r2SCAN+rVV10 run on MoCl5 adsorbate on the clean (111) surface of copper, non-dissociative adsorption, θ = 1.14 nm⁻² finished: minimum Mo-Cu distance between adsorbate Mo and surface Cu = 2.61 Å, minimum Cl-Cu distance between adsorbate Cl and surface Cu = 2.33 Å, largest change in Mo-Cl bond length on adsorption = 0.309 Å